Computed values

Calculations on NiCdF4 [P4/mmm, #123] with r²SCAN (remark: not the ground state) yield a maximum spin magnetic moment on a single atom of 1.747 μ_B. With GGA-PBE, we obtain for La6Co6As17 [I-43m] a maximum spin magnetic moment on a single atom of 0.000 μ_B. Calculations on Rb2MnSe2 [Ibam] (+1.8% shear strain between [010] and [100]) with GGA-PBE yield a maximum spin magnetic moment on a single atom of 4.136 μ_B, an elastic strain energy of 0.261 meV per atom and a σ_shear of 0.128 GPa. Calculations on VMn2BiO7 [Cm, #8] ((001) biaxial strain, ε = -1%) with GGA-PBE yield a maximum spin magnetic moment on a single atom of 3.586 μ_B, an elastic strain energy of 2.089 meV per atom and a direction-averaged in-plane stress σip (positive for tension) of -2.493 GPa. Calculations on VCrO2F2 [C2/c] with r²SCAN yield a maximum spin magnetic moment on a single atom of 2.950 μ_B. Calculations on K2LiFeF6 [P-3m1] with r²SCAN yield a maximum spin magnetic moment on a single atom of 4.233 μ_B. Calculations on Gd6Pt13Ga4 [Im-3m] with PBE+U yield a maximum spin magnetic moment on a single atom of 6.910 μ_B. Calculations on MnCd2MgS4 [Pm, #6] (under +5.4% shear between [100] and [001]) with GGA-PBE yield a maximum spin magnetic moment on a single atom of 4.193 μ_B. Calculations on VAg3F8 [Cmcm, #63] with r²SCAN yield a maximum spin magnetic moment on a single atom of 0.880 μ_B. Calculations on ScBi2FeO6 [R3] (+1.5% uniaxial strain along [0001], other dimensions held) with GGA-PBEsol (remark: not the ground state) yield a maximum spin magnetic moment on a single atom of 3.682 μ_B, an elastic strain energy of 1.184 meV per atom and a σ_uniaxial (tensile > 0) of 1.954 GPa. Calculations on NiMnK3O4 [Cmcm, #63] with r²SCAN yield a maximum spin magnetic moment on a single atom of 3.590 μ_B. Calculations on Mn3Pb2O8 [R-3m, #166] with r²SCAN yield a maximum spin magnetic moment on a single atom of 2.960 μ_B. With PBE+U, we obtain for Li2Mn3BiO8 [R-3m] a maximum spin magnetic moment on a single atom of 3.900 μ_B. With GGA-PBE, we obtain for TiFeLiO4 [C2, #5] a maximum spin magnetic moment on a single atom of 3.694 μ_B. Calculations on CdFe2O4 [I41/amd] with GGA-PBE yield a maximum spin magnetic moment on a single atom of 3.734 μ_B. With GGA-PBEsol, we obtain for Li4Co3OF8 [Cm] (+2% biaxial strain in the (100) plane) a maximum spin magnetic moment on a single atom of 2.542 μ_B, an elastic strain energy of 3.796 meV per atom and a direction-averaged in-plane stress σip (positive for tension) of 3.192 GPa. Calculations on Y2Mn2O7 [Fd-3m] (-2.25% uniaxial strain along [001], other dimensions held) with GGA-PBEsol yield a maximum spin magnetic moment on a single atom of 2.454 μ_B, an elastic strain energy of 6.460 meV per atom and a σ_uniaxial (tensile > 0) of -8.375 GPa. With r²SCAN, we obtain for MnCuNaF6 [P4_2nm, #102] a maximum spin magnetic moment on a single atom of 3.770 μ_B. Calculations on AlVO3 [R3c, #161] (ferromagnetic configuration) with r²SCAN yield a maximum spin magnetic moment on a single atom of 1.878 μ_B. With PBE+U, we obtain for CsRb2Ni2F9 [P63/mmc] a maximum spin magnetic moment on a single atom of 2.290 μ_B. Calculations on WCo2FeO6 [P1, #1] with PBE+U yield a maximum spin magnetic moment on a single atom of 4.290 μ_B. Calculations on a two-dimensional (2D) nanosheet of MnCdCl4 with GGA-PBEsol yield a maximum spin magnetic moment on a single atom of 4.325 μ_B. With vdW-DF-C09, we obtain for MnNiF4 [Cmmm] a maximum spin magnetic moment on a single atom of 4.491 μ_B. Calculations on CoMgO2 [Pmc2_1, #26] ((001) biaxial strain, ε = -2.25%) with LDA+U yield a maximum spin magnetic moment on a single atom of 2.478 μ_B.